Computed values

Calculations on monoclinic Tl₂RuCl₂Br₄ (C2/m) with PET-OMat-S (machine-learned potential) yield an atomic volume of 30.7 Å³/atom.
Calculations on Ge3Bi10Se2Te21 (P3) (far pair) with DFT-LDA (remark: doubtful: it includes the strain energy of another functional's geometry) yield a pair interaction energy E_int (negative values indicate attraction) of -0.314 eV.
Calculations on Nb substituting for Ta in ZrTiTa2Si8 (C2) (1 in 6) with r2SCAN meta-GGA yield a substitution energy E_sub of -0.42 eV.
With DFT (PBEsol), we obtain for tetragonal SiTe₂ (P4₁2₁2) a calculated bandgap energy of 0.53 eV.
With r2SCAN meta-GGA, we obtain for F replacing Cl in a sheet of ZrSe₂Cl₂ (F doping level: 25%) (remark: doubtful) an E_vac − E_CBM of 4.25 eV.
Calculations on the (1 1 0) surface of monoclinic PdAu₂Sn₄ (C2/m) (11.7 Å slab) with MACE-MPA-0 (machine-learned potential) yield a surface energy γ of 0.56 J m-2.
With DFT (PBEsol), we obtain for orthorhombic Mg₂Zn₃Ga₄ (Fmmm) an E_form of -0.06 eV/atom.
Calculations on Bi substituting for In in InTe (Fm-3m) (1 in 16) with r²SCAN+SOC yield a D(E) averaged from about 0.4 eV below to about 0.4 eV above E_F of 0.439 states/eV per atom.
With HSE06 hybrid DFT, we obtain for the (101̄0) surface of rhombohedral LaAgAl₄Ge₂ (R3̄m) (3.7 Å slab) a D(E) averaged from about 0.2 eV below to about 0.2 eV above E_F of 0.458 states/eV per atom.
Calculations on neutral interstitial N in rhombohedral Ti₂AlC (R3̄m) (28-atom supercell, referenced to the pure elements) with optPBE-vdW (remark: doubtful: it includes the strain energy of another functional's geometry) yield a defect formation energy of -1.33 eV.
Calculations on In replacing Zr in rock-salt ZrN (1 out of 16) with DFT (PBEsol) yield a D(E) averaged from about 0.4 eV below to about 0.4 eV above E_F of 0.300 states/eV per atom.
With HSE06 hybrid DFT, we obtain for the (100) surface of Cs2IrClBr5 (I4mm) (7.4 Å film) an E_vac − E_CBM of 5.61 eV.
Calculations on a neutral Al vacancy (next to 6 Al, 2 Cu and 6 Ni) in tetragonal PtNi₄CuAl₆ (P4mm) (24-atom supercell, referenced to the pure elements) with mBEEF (remark: doubtful: it includes the strain energy of another functional's geometry) yield a defect formation energy of 2.73 eV.
Calculations on trigonal ScAl₂B₃N₆ (P31m) with DFT (PBEsol) yield a highest zone-center phonon frequency of the computed cell of 1052 1/cm.
With DFT-LDA, we obtain for As replacing Si in hexagonal V₃C₂Si (P6₃/mmc) (1 out of 8) a D(E) averaged from about 0.4 eV below to about 0.4 eV above E_F of 0.716 states/eV per atom.
Calculations on rhombohedral SrMo₈C₉ (R3m) (two solute atoms near each other) with PET-MAD-S 1.6 (machine-learned potential) yield a pair interaction energy E_int (negative values indicate attraction) of -1.582 eV.
With r2SCAN meta-GGA, we obtain for hexagonal ScHfPt₄Al₂ (P6̄m2) a D(E) averaged from about 0.4 eV below to about 0.4 eV above E_F of 0.461 states/eV per atom.
Calculations on the (0 0 1) surface of orthorhombic TiO₂ (Pnma) (18.1 Å slab) with WC yield a calculated lowest direct band-gap energy E_dir of 2.643 eV. When bulk TiO2 (anatase, I41/amd) is measured, the smallest direct gap is 3.5 eV.
With r2SCAN meta-GGA, we obtain for Pd replacing Pt in monoclinic Ba₂PtZn₂ (C2/m) (1 out of 6) a substitution energy E_sub of 0.61 eV.
With MACE-MPA-0 (machine-learned potential), we obtain for Au3AgZn4 (R-3m) a bulk modulus K of 108 GPa.
With HSE06 hybrid DFT, we obtain for Sn replacing Si in orthorhombic Mg₂SiO₄ (Cmc2₁) (1 out of 6) a substitution energy E_sub of 3.91 eV.
With AM05, we obtain for neutral antisite Fe on the Si sublattice in full-Heusler ZrFe₂Si (32-atom supercell, referenced to the pure elements) (remark: doubtful: it includes the strain energy of another functional's geometry) a defect formation energy of 2.75 eV.
With DFT (PBEsol), we obtain for the (1 0 0) surface of tetragonal TiNi₂Al₅ (I4/mmm) (7.8 Å slab) a D(E) averaged from about 0.2 eV below to about 0.2 eV above E_F of 0.541 states/eV per atom.
Calculations on neutral antisite In on the Cu sublattice (site 4 of 4) in triclinic AgCu₃In (P1̄) (30-atom supercell, referenced to the pure elements) with DFT (PBEsol) yield a defect formation energy of 0.36 eV.